Relaxed structures from a DFT study of these cases:
- an O vacancy with added H near the interface of Al2O3 on Ge(001)
- an O vacancy near the interface of Al2O3 on Ge(001)

They can include metastable forms and reference structures, such as a clean host or a free molecule. Learned potentials proposed many of the starting structures, and made any amorphous part.

A periodic cell (Al52Ge96H5O89, net moment 1 μB), relaxed in r2SCAN:
242
Lattice="11.3521 0 0 0 11.3521 0 0.9681 0.4424 29.8057" pbc="T T T"
O 8.516 8.751 0.08
Ge 5.026 10.565 0.412
Ge 2.063 1.96 0.507
Ge 4.401 4.23 0.471
Ge 7.48 1.413 0.691
Ge 10.588 4.867 0.716
Ge 1.067 6.528 0.807
Ge 7.459 7.441 0.831
Ge 9.876 9.706 0.877
Ge 3.352 0.305 1.871
Ge 5.971 2.923 1.902
Ge 0.288 3.018 1.897
Ge 3.073 5.726 1.943
Ge 5.824 8.788 1.972
Ge 8.846 5.838 2.088
Ge 0.235 8.456 2.063
Ge 8.763 0.048 2.191
Ge 1.756 10.098 3.199
Ge 4.465 7.233 3.319
Ge 10.283 1.532 3.369
Ge 1.756 4.283 3.443
Ge 7.339 4.388 3.353
Ge 4.635 1.575 3.481
Ge 7.33 9.979 3.536
Ge 10.187 7.21 3.61
Ge 0.36 0.103 4.745
Ge 3.077 8.654 4.745
Ge 8.798 2.946 4.762
Ge 5.929 5.825 4.76
Ge 5.975 0.106 4.896
Ge 3.155 2.916 4.879
Ge 0.312 5.717 4.852
Ge 8.766 8.618 4.959
Ge 1.732 1.475 6.249
Ge 10.217 4.32 6.232
Ge 4.554 4.391 6.23
Ge 1.698 7.207 6.222
Ge 4.514 10.018 6.221
Ge 10.254 10.075 6.228
Ge 7.417 1.534 6.258
Ge 7.342 7.164 6.279
Ge 0.283 2.897 7.633
Ge 5.964 2.951 7.645
Ge 8.796 5.734 7.641
Ge 3.127 5.787 7.645
Ge 0.268 8.606 7.643
Ge 5.929 8.611 7.649
Ge 8.838 0.113 7.671
Ge 3.13 11.413 7.663
Ge 1.71 4.317 9.049
Ge 4.551 1.492 9.065
Ge 10.242 1.52 9.096
Ge 7.391 4.34 9.068
Ge 4.537 7.194 9.067
Ge 10.206 7.156 9.065
Ge 1.702 10.005 9.053
Ge 7.378 10.02 9.058
Ge 5.978 5.782 10.45
Ge 3.107 2.877 10.494
Ge 8.785 2.918 10.479
Ge 11.64 5.72 10.469
Ge 3.094 8.579 10.457
Ge 8.763 8.559 10.475
Ge 5.983 11.449 10.495
Ge 11.677 11.441 10.465
Ge 4.576 4.336 11.818
Ge 4.5 10.004 11.844
Ge 10.225 10.014 11.791
Ge 7.401 1.527 11.938
Ge 10.209 4.303 11.899
Ge 1.712 7.146 11.882
Ge 1.704 1.452 11.981
Ge 7.344 7.153 11.957
Ge 3.168 5.697 13.247
Ge 11.608 8.6 13.205
Ge 8.863 11.391 13.248
Ge 5.966 3.003 13.315
Ge 8.797 5.696 13.34
Ge 5.848 8.596 13.301
Ge 11.535 2.821 13.367
Ge 3.171 11.366 13.379
Ge 1.724 4.273 14.613
Ge 10.177 7.267 14.646
Ge 7.301 10.086 14.577
Ge 4.655 1.494 14.72
Ge 1.653 9.886 14.729
Ge 4.532 7.066 14.777
Ge 10.235 1.29 14.895
Ge 7.513 4.202 14.873
Ge 11.73 5.861 15.837
Ge 2.798 2.496 15.907
Ge 6.495 0.552 15.957
Ge 8.591 8.63 15.97
H 1.649 1.222 16.068
Ge 6.388 6.017 16.06
Ge 2.812 8.247 16.113
Ge 8.362 2.227 16.152
Ge 11.844 11.323 16.368
O 7.515 7.317 16.655
O 1.455 7.051 16.838
H 11.027 5.166 17.019
O 9.118 9.571 17.331
O 3.507 9.111 17.437
H 6.079 11.591 17.383
O 6.219 3.288 17.529
O 2.85 2.768 17.618
O 5.923 5.989 17.833
O 8.752 2.321 17.945
O 11.765 10.861 18.04
O 6.406 9.258 18.16
Al 5.632 4.449 18.643
Al 1.034 6.756 18.614
Al 6.627 7.524 18.562
Al 4.709 9.214 18.659
Al 7.039 2.352 18.832
Al 1.768 3.322 18.797
O 1.856 5.169 18.837
O 11.384 3.149 19.045
Al 8.477 9.447 18.976
O 5.817 1.201 19.174
O 10.76 6.238 19.336
O 1.356 8.276 19.313
O 8.177 7.685 19.381
Al 11.794 9.748 19.413
Al 9.85 2.239 19.538
O 5.062 7.756 19.603
O 10.136 9.197 19.82
O 4.46 4.749 19.869
O 4.418 10.419 19.919
O 6.795 3.892 19.985
O 7.746 10.633 20.065
O 8.144 1.833 20.193
Al 11.081 4.651 20.151
Al 6.041 11.233 20.192
Al 9.806 7.489 20.342
O 2.495 3.146 20.382
Al 2.789 4.998 20.413
O 10.29 0.745 20.582
O 9.654 3.782 20.663
O 1.378 10.731 20.707
Al 3.111 10.528 21.115
O 3.023 6.598 21.182
Al 8.549 0.356 21.334
Al 5.639 4.45 21.302
O 1.025 5.075 21.28
Al 4.572 7.584 21.311
Al 8.155 3.194 21.4
Al 11.636 0.466 21.674
O 5.668 6.178 21.713
O 11.156 7.453 21.734
O 8.777 6.992 21.809
Al 1.403 6.707 21.933
Al 2.724 2.435 21.972
O 3.52 9.046 22.033
O 6.238 11.517 21.97
O 3.444 0.699 22.052
O 6.25 8.546 22.127
O 4.543 3.342 22.157
Al 7.086 7.01 22.317
O 0.964 1.925 22.362
O 7.197 4.256 22.427
O 8.622 1.781 22.486
O 8.508 10.395 22.686
Al 4.917 0.634 23.077
Al 10.028 7.137 23.07
Al 6.767 9.913 23.121
O 11.272 10.918 23.17
O 2.552 3.286 23.581
O 1.68 6.767 23.607
Al 3.853 9.113 23.789
Al 4.273 3.489 23.915
O 5.119 10.416 23.891
O 7.408 6.473 23.981
Al 9.754 10.293 24
Al 0.859 2.711 24.091
Al 8.808 1.89 24.197
Al 7.106 4.617 24.172
O 10.362 5.812 24.235
O 9.977 8.487 24.19
O 4.825 1.847 24.346
O 10.263 2.907 24.409
O 4.438 7.632 24.384
O 7.351 2.794 24.639
O 5.295 4.816 24.574
Al 1.038 10.942 24.585
Al 12.105 5.953 24.733
O 2.58 10.05 24.659
O 7.146 9.157 24.844
O 9.005 11.646 24.976
O 1.294 1.258 25.091
O 0.819 4.267 25.205
Al 9.931 4.41 25.402
Al 7.648 7.508 25.393
Al 4.894 6.39 25.46
O 11.186 10.097 25.587
O 8.155 4.741 25.723
Al 10.708 8.28 25.955
Al 5.166 1.491 26.088
O 6.571 0.408 26.201
O 12.004 6.999 26.158
Al 6.423 10.003 26.287
Al 7.292 3.269 26.395
O 9.046 7.662 26.432
Al 3.24 10.166 26.386
O 3.715 0.596 26.482
O 6.336 6.925 26.481
O 2.755 3.12 26.644
O 3.761 5.904 26.727
Al 8.387 11.727 26.736
Al 2.12 1.462 26.799
O 5.622 3.016 26.846
O 8.463 2.177 27.035
Al 0.899 3.858 26.982
O 2.756 8.52 26.967
O 4.878 9.614 26.961
O 10.434 4.056 27.066
O 1.682 10.978 27.234
Al 2.135 6.848 27.278
O 7.925 9.992 27.327
Al 11.256 10.596 27.448
O 11.94 2.193 27.532
O 9.987 0.422 27.563
Al 3.474 4.358 27.607
O 10.715 8.931 27.669
Al 10.134 2.294 27.803
O 1.778 5.101 27.875
Al 8.981 8.693 27.968
Al 6.392 6.838 28.287
Al 3.874 8.619 28.444
O 6.242 5.194 28.863
O 7.995 7.469 28.9
H 5.56 10.517 28.864
O 2.622 1.363 28.963
O 2.536 7.343 28.976
Al 2.125 11.046 29.003
O 5.239 7.793 29.081
H 10.965 5.049 29.151
O 11.76 10.818 29.317
O 3.956 3.774 29.356
O 9.654 2.59 29.489
O 3.293 9.931 29.459
O 7.33 0.735 29.658

A periodic cell (Al52Ge96H5O89, net moment 1 μB), relaxed in r2SCAN:
242
Lattice="11.3521 0 0 0 11.3521 0 0.9681 0.4424 29.8057" pbc="T T T"
O 8.518 8.749 0.079
Ge 5.03 10.56 0.425
Ge 2.066 1.955 0.512
Ge 4.402 4.226 0.469
Ge 7.486 1.41 0.695
Ge 10.597 4.864 0.73
Ge 1.074 6.529 0.808
Ge 7.464 7.44 0.832
Ge 9.879 9.705 0.874
Ge 3.36 0.309 1.881
Ge 5.98 2.926 1.905
Ge 0.303 3.021 1.913
Ge 3.085 5.731 1.943
Ge 5.838 8.789 1.984
Ge 8.854 5.844 2.096
Ge 0.245 8.461 2.062
Ge 8.777 0.051 2.195
Ge 1.765 10.102 3.207
Ge 4.477 7.235 3.328
Ge 10.297 1.534 3.381
Ge 7.35 4.392 3.36
Ge 4.648 1.582 3.489
Ge 1.774 4.293 3.452
Ge 7.346 9.985 3.544
Ge 10.2 7.218 3.615
Ge 0.376 0.109 4.764
Ge 8.815 2.954 4.772
Ge 5.945 5.831 4.772
Ge 3.092 8.663 4.754
Ge 5.994 0.117 4.903
Ge 3.177 2.931 4.892
Ge 0.33 5.73 4.859
Ge 8.785 8.628 4.968
Ge 10.238 4.332 6.238
Ge 1.715 7.219 6.234
Ge 4.533 10.031 6.227
Ge 10.27 10.081 6.248
Ge 1.754 1.491 6.259
Ge 7.436 1.543 6.269
Ge 4.576 4.403 6.253
Ge 7.361 7.174 6.287
Ge 0.309 2.914 7.643
Ge 8.821 5.748 7.649
Ge 8.857 0.128 7.688
Ge 5.995 2.965 7.666
Ge 3.147 5.807 7.663
Ge 0.292 8.617 7.663
Ge 5.95 8.626 7.655
Ge 3.16 11.435 7.672
Ge 4.582 1.51 9.087
Ge 10.27 1.538 9.106
Ge 1.736 4.332 9.065
Ge 7.43 4.357 9.086
Ge 4.561 7.22 9.083
Ge 10.227 7.163 9.084
Ge 1.726 10.034 9.057
Ge 7.395 10.033 9.071
Ge 3.138 2.899 10.513
Ge 8.84 2.945 10.506
Ge 11.667 5.729 10.496
Ge 6.006 5.799 10.452
Ge 3.129 8.633 10.467
Ge 8.785 8.576 10.486
Ge 0.356 11.467 10.479
Ge 6.017 11.469 10.525
Ge 4.614 4.36 11.829
Ge 10.251 10.035 11.793
Ge 1.742 7.19 11.862
Ge 4.521 10.053 11.891
Ge 1.734 1.477 12.004
Ge 7.455 1.546 11.951
Ge 10.269 4.306 11.964
Ge 7.366 7.166 11.962
Ge 3.193 5.754 13.215
Ge 11.625 8.612 13.196
Ge 5.997 2.997 13.315
Ge 5.877 8.621 13.313
Ge 8.92 11.417 13.272
Ge 8.822 5.715 13.355
Ge 3.173 11.413 13.44
Ge 11.618 2.825 13.456
Ge 1.848 4.322 14.643
Ge 7.331 10.115 14.568
Ge 10.196 7.29 14.65
Ge 1.646 9.894 14.729
Ge 4.641 1.577 14.774
Ge 4.547 7.093 14.779
Ge 7.537 4.206 14.871
Ge 10.307 1.265 14.956
Ge 11.757 5.867 15.806
Ge 6.505 0.577 15.936
Ge 6.405 6.032 16.041
Ge 8.602 8.655 15.972
Ge 8.395 2.219 16.148
Ge 2.798 8.251 16.112
Ge 3.556 3.3 16.15
Ge 0.613 11.356 16.376
H 1.668 1.097 16.499
O 7.538 7.327 16.632
O 1.448 7.058 16.837
H 11.042 5.15 16.97
O 9.09 9.593 17.344
H 6.142 11.571 17.364
O 2.625 2.628 17.476
O 6.125 3.28 17.536
O 3.424 9.12 17.461
O 5.953 6.008 17.82
O 8.702 2.336 17.956
O 11.697 10.765 17.994
O 6.328 9.256 18.102
Al 6.616 7.557 18.544
Al 5.64 4.492 18.644
Al 1.018 6.726 18.601
Al 4.659 9.199 18.649
Al 6.987 2.344 18.832
Al 1.718 3.277 18.756
O 1.841 5.129 18.795
O 11.34 3.126 19.044
Al 8.525 9.451 18.998
O 5.774 1.187 19.175
O 10.738 6.21 19.323
O 1.341 8.227 19.34
O 8.162 7.702 19.374
Al 11.793 9.714 19.385
Al 9.805 2.226 19.538
O 5.045 7.746 19.596
O 4.441 4.741 19.849
O 10.142 9.174 19.842
O 4.39 10.399 19.918
O 6.782 3.901 19.969
Al 11.05 4.624 20.14
O 7.724 10.617 20.052
O 8.096 1.823 20.198
Al 6.014 11.207 20.173
O 2.48 3.105 20.333
Al 9.794 7.462 20.34
Al 2.764 4.964 20.377
O 10.247 0.731 20.574
O 9.624 3.768 20.67
O 1.355 10.716 20.686
Al 3.083 10.508 21.109
O 1.014 5.042 21.248
O 3.003 6.564 21.159
Al 8.505 0.346 21.335
Al 5.614 4.438 21.291
Al 4.542 7.561 21.295
Al 8.131 3.179 21.406
Al 11.605 0.446 21.651
O 5.644 6.163 21.707
O 11.132 7.407 21.731
O 8.751 6.971 21.802
Al 2.696 2.414 21.942
Al 1.387 6.674 21.912
O 3.422 0.681 22.043
O 3.492 9.021 22.025
O 6.224 11.503 21.954
O 4.513 3.329 22.133
O 6.229 8.532 22.125
O 0.937 1.907 22.338
Al 7.06 6.997 22.312
O 7.162 4.235 22.424
O 8.598 1.767 22.487
O 8.484 10.38 22.681
Al 4.899 0.621 23.06
Al 10.002 7.113 23.065
Al 6.747 9.896 23.118
O 11.252 10.899 23.154
O 2.527 3.266 23.555
O 1.67 6.731 23.586
Al 3.837 9.096 23.779
Al 4.247 3.476 23.893
O 5.099 10.404 23.877
O 7.388 6.458 23.976
Al 9.736 10.276 23.988
Al 0.838 2.695 24.071
Al 8.792 1.874 24.196
Al 7.083 4.6 24.17
O 10.345 5.795 24.233
O 9.96 8.471 24.18
O 4.811 1.838 24.327
O 10.246 2.893 24.401
O 4.423 7.62 24.386
O 7.336 2.779 24.641
O 5.27 4.799 24.564
O 2.564 10.034 24.65
Al 1.022 10.924 24.567
Al 12.093 5.936 24.723
O 7.127 9.143 24.842
O 8.993 11.63 24.971
O 1.279 1.242 25.07
O 12.158 4.249 25.194
Al 9.916 4.395 25.398
Al 7.633 7.495 25.388
Al 4.88 6.376 25.456
O 11.176 10.081 25.577
O 8.139 4.728 25.719
Al 10.697 8.266 25.946
Al 5.155 1.482 26.071
O 11.996 6.986 26.145
O 6.559 0.397 26.192
Al 6.41 9.993 26.286
Al 7.28 3.257 26.395
O 9.033 7.652 26.426
Al 3.227 10.154 26.376
O 3.703 0.586 26.464
O 6.325 6.911 26.478
O 2.747 3.107 26.631
O 3.752 5.891 26.725
Al 8.377 11.714 26.73
Al 2.107 1.45 26.771
O 5.608 3.004 26.841
O 8.452 2.163 27.032
Al 0.889 3.845 26.971
O 2.744 8.509 26.962
O 4.865 9.606 26.959
O 10.423 4.042 27.059
O 1.675 10.972 27.225
Al 2.126 6.835 27.272
O 7.913 9.982 27.325
Al 11.249 10.583 27.438
O 11.932 2.178 27.516
O 9.979 0.409 27.554
Al 3.465 4.343 27.601
O 10.706 8.918 27.66
Al 10.127 2.28 27.795
O 1.767 5.087 27.867
Al 8.973 8.685 27.961
Al 6.388 6.831 28.285
Al 3.867 8.613 28.436
O 6.246 5.186 28.863
O 7.991 7.467 28.902
H 5.558 10.509 28.879
O 2.614 1.36 28.973
O 2.532 7.33 28.971
Al 2.12 11.043 28.995
O 5.232 7.786 29.075
H 10.976 5.037 29.165
O 11.755 10.809 29.306
O 3.955 3.769 29.355
O 9.656 2.578 29.483
O 3.285 9.924 29.451
O 7.333 0.729 29.671

A periodic cell (Al52Ge96H5O89, charge +1), relaxed in r2SCAN:
242
Lattice="11.3521 0 0 0 11.3521 0 0.9681 0.4424 29.8057" pbc="T T T"
O 8.522 8.733 0.067
Ge 5.029 10.55 0.403
Ge 2.068 1.948 0.489
Ge 4.407 4.218 0.457
Ge 7.483 1.398 0.689
Ge 10.59 4.853 0.711
Ge 1.071 6.515 0.802
Ge 7.461 7.425 0.819
Ge 9.882 9.692 0.867
Ge 3.352 0.291 1.86
Ge 5.972 2.909 1.898
Ge 0.29 3.001 1.885
Ge 3.077 5.708 1.938
Ge 5.826 8.771 1.962
Ge 8.845 5.823 2.08
Ge 0.234 8.44 2.062
Ge 8.767 11.382 2.187
Ge 1.756 10.085 3.194
Ge 7.339 4.377 3.35
Ge 4.467 7.218 3.314
Ge 10.287 1.517 3.365
Ge 1.755 4.263 3.436
Ge 4.63 1.56 3.475
Ge 7.33 9.961 3.528
Ge 10.182 7.193 3.606
Ge 3.076 8.639 4.738
Ge 0.359 0.087 4.75
Ge 8.798 2.93 4.754
Ge 0.309 5.699 4.844
Ge 5.927 5.81 4.761
Ge 5.973 0.089 4.886
Ge 3.15 2.897 4.88
Ge 8.761 8.602 4.956
Ge 7.414 1.518 6.246
Ge 10.214 4.304 6.229
Ge 4.55 4.372 6.229
Ge 1.695 7.19 6.211
Ge 4.513 10.001 6.214
Ge 10.249 10.056 6.228
Ge 1.729 1.458 6.26
Ge 7.336 7.154 6.285
Ge 0.273 2.881 7.64
Ge 5.963 2.931 7.64
Ge 8.791 5.718 7.64
Ge 3.119 5.77 7.638
Ge 0.266 8.583 7.637
Ge 5.917 8.599 7.657
Ge 3.135 11.39 7.668
Ge 8.828 11.45 7.663
Ge 1.708 4.303 9.048
Ge 1.698 9.977 9.05
Ge 4.559 1.473 9.069
Ge 10.224 1.5 9.097
Ge 7.38 4.327 9.064
Ge 10.201 7.14 9.065
Ge 4.523 7.17 9.07
Ge 7.368 10.018 9.059
Ge 3.109 2.859 10.485
Ge 8.767 2.906 10.482
Ge 11.632 5.697 10.477
Ge 5.96 5.754 10.453
Ge 8.748 8.546 10.463
Ge 3.081 8.551 10.467
Ge 5.991 11.447 10.525
Ge 11.667 11.414 10.453
Ge 4.574 4.293 11.835
Ge 4.504 9.972 11.839
Ge 10.204 10.001 11.78
Ge 10.191 4.285 11.906
Ge 1.694 7.116 11.902
Ge 7.332 7.137 11.939
Ge 1.701 1.428 11.956
Ge 7.393 1.552 11.984
Ge 11.548 8.561 13.197
Ge 8.871 11.398 13.249
Ge 11.536 2.793 13.348
Ge 3.157 5.644 13.255
Ge 8.764 5.682 13.335
Ge 5.867 8.584 13.304
Ge 3.18 11.358 13.35
Ge 5.937 2.999 13.409
Ge 1.702 4.224 14.633
Ge 1.657 9.849 14.646
Ge 7.238 10.182 14.552
Ge 10.126 7.236 14.673
Ge 4.703 1.358 14.782
Ge 4.527 7.031 14.756
Ge 10.193 1.348 14.912
Ge 7.526 4.242 14.946
H 1.651 1.196 15.902
Ge 2.833 2.443 15.922
Ge 11.685 5.813 15.853
Ge 8.562 8.739 15.921
Ge 2.774 8.192 16.023
Ge 6.404 6.133 16.117
Ge 8.254 2.162 16.176
Ge 11.802 11.265 16.236
Ge 6.39 0.36 16.305
O 7.298 7.64 16.7
O 1.435 7.019 16.814
H 11.006 5.125 17.05
O 3.506 9.093 17.301
O 9.138 9.69 17.273
O 6.066 3.266 17.628
O 2.781 2.573 17.655
O 6.043 6.071 17.914
O 11.898 10.889 17.933
O 8.725 2.387 17.968
O 6.202 9.529 18.499
Al 1.106 6.756 18.605
Al 6.623 7.728 18.604
H 5.03 1.249 18.729
Al 5.657 4.549 18.686
Al 4.448 9.173 18.708
Al 1.759 3.294 18.807
O 1.893 5.144 18.818
Al 7.069 2.439 18.851
Al 8.784 9.525 18.973
O 11.374 3.162 19.052
O 5.864 1.124 19.196
O 1.528 8.297 19.24
O 10.82 6.264 19.334
O 8.239 7.835 19.337
Al 11.968 9.778 19.331
Al 9.83 2.258 19.55
O 4.976 7.744 19.598
O 10.343 9.177 19.768
O 4.461 4.76 19.892
O 4.266 10.488 19.855
Al 6.137 10.847 19.945
O 6.808 3.936 19.992
O 7.933 10.676 19.97
Al 11.082 4.655 20.148
O 8.087 1.864 20.215
Al 9.878 7.501 20.345
O 2.512 3.126 20.381
Al 2.788 4.979 20.419
O 10.265 0.79 20.578
O 9.646 3.802 20.666
O 1.383 10.768 20.685
O 3.015 6.581 21.194
Al 3.093 10.558 21.152
Al 5.644 4.458 21.324
O 1.033 5.054 21.273
Al 4.553 7.567 21.333
Al 8.451 0.384 21.356
Al 8.169 3.212 21.437
Al 11.609 0.482 21.661
O 5.672 6.184 21.712
O 11.18 7.44 21.745
O 8.8 6.989 21.764
O 6.292 11.421 21.773
O 3.471 0.716 22.046
Al 2.726 2.424 21.984
Al 1.413 6.669 21.966
O 3.534 9.055 22.022
O 4.566 3.321 22.145
O 6.291 8.537 22.055
Al 7.109 6.995 22.297
O 0.969 1.924 22.361
O 7.202 4.279 22.434
O 8.596 1.791 22.505
O 8.518 10.393 22.677
Al 5.016 0.642 22.952
Al 10.024 7.122 23.07
Al 6.8 9.875 23.095
O 11.286 10.913 23.153
O 2.578 3.272 23.587
O 1.712 6.73 23.627
Al 3.891 9.14 23.778
O 5.174 10.434 23.801
Al 4.305 3.462 23.911
O 7.455 6.476 23.957
Al 9.774 10.29 23.993
Al 0.872 2.706 24.099
Al 8.821 1.889 24.216
Al 7.121 4.624 24.185
O 10.372 5.8 24.227
O 9.981 8.481 24.175
O 4.894 1.815 24.279
O 4.48 7.64 24.332
O 10.272 2.905 24.404
O 7.37 2.808 24.639
O 5.306 4.82 24.553
O 2.608 10.054 24.641
Al 1.056 10.939 24.573
Al 12.111 5.939 24.747
O 7.153 9.139 24.822
O 9.022 11.638 24.968
O 1.302 1.251 25.088
O 0.825 4.254 25.206
Al 9.939 4.403 25.409
Al 4.891 6.398 25.437
Al 7.664 7.499 25.386
O 11.202 10.088 25.569
O 8.162 4.749 25.733
Al 10.718 8.278 25.949
Al 5.189 1.466 26.038
O 6.593 0.392 26.178
O 12.005 6.994 26.158
Al 6.445 9.99 26.276
O 3.729 0.594 26.448
Al 7.298 3.268 26.4
O 9.06 7.655 26.423
Al 3.25 10.163 26.378
O 6.341 6.917 26.457
O 2.759 3.116 26.636
O 3.761 5.903 26.7
Al 8.4 11.716 26.732
Al 2.138 1.456 26.802
O 5.62 2.999 26.805
O 4.891 9.605 26.922
O 8.475 2.169 27.02
Al 0.91 3.847 26.986
O 2.767 8.512 26.954
O 10.444 4.047 27.068
O 1.698 10.97 27.224
Al 2.139 6.843 27.274
O 7.94 9.978 27.314
Al 11.27 10.592 27.44
O 11.949 2.182 27.532
O 9.998 0.414 27.555
Al 3.485 4.356 27.593
O 10.726 8.929 27.657
Al 10.143 2.284 27.803
O 1.789 5.097 27.869
Al 8.995 8.682 27.965
Al 6.4 6.824 28.267
Al 3.876 8.605 28.437
O 6.236 5.177 28.837
O 2.639 1.351 28.94
O 8.001 7.454 28.886
H 5.572 10.502 28.852
O 2.538 7.339 28.971
Al 2.136 11.035 28.997
H 10.97 5.038 29.144
O 5.248 7.783 29.058
O 3.963 3.762 29.343
O 11.771 10.807 29.309
O 3.309 9.924 29.446
O 9.653 2.578 29.485
O 7.334 0.721 29.653
